DFT results

r²SCAN+rVV10//rev-vdW-DF2 gives a (11-22)-oriented surface of VSi2 (#180) (outer planes as cut: VSi2/VSi2/VSi/Si at depths of 0.0/0.3/0.6/0.7 Å) (remark: not checked against measurements) a γ_surf of 2.53 J/m^2. ωB97X-D3(BJ) gives the gas-phase addition OsO4 + H2 → OsO2(OH)2 a H–H distance of the broken bond in the product of 3.01 Å, a Mayer bond index of the former H–H bond in the product of 0.00, a H-O distance (shorter new bond in the product) of 0.97 Å, a H-O Mayer bond order (shorter new bond in the product) of 0.97, a H-O distance (longer new bond in the product) of 0.98 Å and a H-O Mayer bond order (longer new bond in the product) of 0.95. optB88-vdW//r²SCAN+rVV10 gives the reaction C2H5S* → C2H4 + SH* at a full inhibitor layer of diethyl sulfide (bound by Et2S → C2H5S* + C2H5*; 2.7 per nm²) on bare W(110) (1.48 nm² cell) (remark: r2SCAN+rVV10 missed its lab check on layers' densities and losses; a higher saddle may lie on the way) a reaction barrier of 1.41 eV. DFT-r2SCAN gives the Σ17 (410)[001] symmetric tilt grain boundary in rutile TiO2 (remark: may depend on the cell's size) a closest O-O contact distance of 2.42 Å, a minimum interatomic distance between O and Ti of 1.72 Å and a closest Ti-Ti contact distance of 2.95 Å. B2GP-PLYP-D3(BJ)//ωB97X-D3(BJ) predicts that the SO2⁻ + Br dissociation channel of electron attachment to an isolated SO2Br molecule (remark: not checked against measurements) has a 0 K thermochemical threshold energy of -1.19 eV. HSE06-D3(BJ)//r²SCAN+rVV10 gives a full inhibitor layer of butylamine (bound by BuNH2 → C4H11N*) on a-Si3N4 with an areal density of 4.3 per nm² for NH2 and 4.3 per nm² for NH (surface cell area 1.16 nm², 1.7 molecules nm⁻²) (remark: r2SCAN+rVV10 missed its lab check on layers' densities and losses; another form might fill its gaps; one patch of a glass that a learned potential made; sensitive to the site; the slab has a lower form) a mean reaction energy per molecule of -0.80 eV and a reaction energy of putting back the most weakly held molecule of -0.67 eV. DFT-r2SCAN predicts that an In atom (with a share of the trapped electrons; neighbours O at 2.10, 2.18, 2.19 and 2.25 Å; nearest metal In at 2.83 Å; 3.87 Å from the defect) at interstitial H (charge -1; as a hydroxyl; nearest metals In at 2.6 Å, In at 2.7 Å, In at 2.8 Å, In at 2.8 Å and In at 3.1 Å) in In2O3 (amorphous) (remark: such values missed their lab check, which had only other elements; a learned potential made the glass; it may ionize in a larger cell; metals trap two of the electrons, and in HSE06 such forms are almost never as stable as charge +1; includes a lasting rearrangement of the glass) has a C_Q (e²qQ/h) of ¹¹⁵In of -190 MHz and a η_Q of 0.83. CCSD(T)//ωB97X-D3(BJ) gives the gas-phase ion-pair formation e⁻ + nPrNH2 → nPr⁺ (rearranged) + NH2⁻ + e⁻ (parent molecule: propylamine) (remark: not checked against measurements) a 0 K thermochemical threshold energy of 10.14 eV. rev-vdW-DF2 predicts that SiCl3CH3 adsorbed on Si-terminated TaSi2(10-12) (remark: this method missed its lab check) has an adsorption energy E_ads (negative = bound) of -0.43 eV and a formation energy relative to CH4(g), SiH4(g), HCl(g) and H2(g) of -2.81 eV. ωB97M-V//PBE0-D3(BJ) predicts that the gas-phase reaction CH2NH → CHNH + H (remark: not checked against measurements) has a molar enthalpy of reaction at 298 K of 399.8 kJ/mol. transition-state theory on ωB97M-V//r²SCAN+rVV10 gives the reaction O-H* + MoO2Cl2 → O-MoO2Cl* + HCl at a full inhibitor layer of butylphosphonic acid (bound by BuPO3H2 + OH* → PC4H10O3* + H2O; 5.4 per nm²), less one molecule per cell, on a-Al2O3 with an OH site density of 7.2 sites/nm² (1.11 nm² slab cell, gas phase at 10 Pa) (remark: not checked against measurements; a higher saddle may lie on the way; one patch of a glass that a learned potential made; the reference layer relaxed to a lower form; the slab has a lower form; with estimated vibrations) a log₁₀ of the net reaction rate per surface site (s⁻¹) at 250 °C, side reactions ignored of 2.6, a log₁₀ of the net reaction rate per surface site (s⁻¹) at 400 °C, side reactions ignored of 1.7 and a log₁₀ of the net reaction rate per surface site (s⁻¹) at 550 °C, side reactions ignored of 1.2. HSE06 on r²SCAN geometries predicts that an O atom (bonded to 2 In and 1 Ga at 1.85 to 2.20 Å) in amorphous In-Ga-Zn-O (In:Ga:Zn = 3:1:2) (defect-free quenched configuration #1) (remark: such values missed their lab check; a learned potential made the glass) has a ¹⁷O C_Q of 4.54 MHz. RPBE//rev-vdW-DF2 predicts that Si2 adsorbed on the Al/Sc termination of Al3Sc(111) (remark: the same calculation in rev-vdW-DF2 missed its lab check) has a ΔE_form (ref. SiH4(g) and H2(g)) of 0.29 eV. transition-state theory on r²SCAN+rVV10 gives the reaction Al(CH3)3(g) + NH2* → NH(Al(CH3)2)* + CH4(g) (exchange with a surface group; the two bonds swap partners) at a surface Ga atom on otherwise H-covered GaN(0001) (H on three top atoms in four, a neighbouring Ga bears H, 1.05 nm² cell) (remark: not checked against measurements; other bonds change too; the surface rearranged as it relaxed) a log10 r (r in s⁻¹ per free site), from the gas phase at 1 Torr and 700 °C of 2.3, a log10 r (r in s⁻¹ per free site), from the gas phase at 1 Torr and 900 °C of 1.9 and a log10 r (r in s⁻¹ per free site), from the gas phase at 1 Torr and 1100 °C of 1.6. DFT-r2SCAN predicts that amorphous SiOCN with 11% H and one added Al atom (q = +3, ensemble mean over amorphous models, lowest-energy site in each) (remark: this method missed its lab check; the glass is a bond-switching model) has a d_min(Al–X), X = any neighbouring atom of 1.73 Å. DFT-r2SCAN gives C on the O site in m-HfO2 (oxygen site having 3 hafnium neighbours, mean distance 2.08 Å, excess of spin-up over spin-down worth 0 μB at charge +4 and 1 μB at charge +3, charge +4 relaxed to a metastable form) (remark: it has rearranged away from the named sites; such values missed their lab check) an emission linewidth at 0 K for electron capture by the +4 charge state of 0.54 eV.